First-principles data

cubic spinel ZnIn2O4(100) surface was studied in r2SCAN meta-GGA (remark: may be polar), where its γ_surf equals 1.53 J m⁻².